Formula  Symmetry  System  Functional  Remark  Result  measured
CuINi2O6  R3  -  DFT-r2SCAN  doubtful  lowest zone-centre optic mode frequency (negative when imaginary) 102.1 cm⁻¹  -
CaHf3O9Pb2  Cmmm  P = 3 GPa  DFT-HSE06  doubtful: the k-points may have missed a band edge, or a crossing of bands  computed electronic band gap 4.27 eV  -
Ca4Au2O  P21/m  -  DFT-HSE06  -  computed electronic band gap 0.00 eV  -
Fe5Sn  P-3m1  -3% equibiaxial strain in (0001)  DFT-PBEsol  -  a 3.962 Å; c 5.291 Å; crystallographic density D_x 9.185 g/cc; nearest-neighbor distance averaged over all atoms 2.420 Å; shortest Fe–neighbor distance in the first coordination shell 2.382 Å; d_max from Fe to its first coordination shell 2.903 Å  -
C10H10At2N2Pd  C2/m  -  r2SCAN+rVV10  -  crystallographic density D_x 3.463 g/cc; nearest-neighbor distance averaged over all atoms 1.275 Å; a 7.689 Å; unit cell dimension b 15.42 Å; c 5.551 Å; lattice parameter β (conventional cell) 94.17 degrees  -
V3Ga  P63/mmc  on the lattice of V3Sn  DFT-HSE06  -  computed electronic band gap 0.00 eV  unstrained V3Ga (phase not stated): band gap = 0 eV (a metal, no gap)
BNbSe  R-3m  -  r2SCAN+rVV10  -  formation energy -0.93 eV atom⁻¹  -
F2INaSn  P2_1/m  -  DFT-PBEsol  -  formation energy -1.97 eV atom⁻¹  -
C2GaW3  P6_3/mmc  -  PET-OMat-S (machine-learned potential)  -  G_VRH 97.12 GPa; polycrystalline Young's modulus (Hill) 254.4 GPa; elastic stiffness constant C11 338.6 GPa; elastic stiffness constant C12 132.6 GPa; elastic stiffness constant C13 186.6 GPa; elastic stiffness constant C33 317.0 GPa  -
S8TiVZr2  P-3m1  -  r2SCANh  doubtful: the k-points may have missed a band edge, or a crossing of bands  computed electronic band gap 0.19 eV  -
CaAs  P63/mmc  started as wurtzite  DFT-PBEsol  -  DOS within ~0.2 eV of E_F 1.469 states/eV per atom; average electron speed at the Fermi level 2.149 10⁵ m/s; structural energy difference relative to the P-62m form 536.8 meV/atom  -
Pb2AlNbO6  Fm-3m  on the lattice of Ba2AlNbO6  DFT-HSE06  -  computed electronic band gap 3.75 eV  -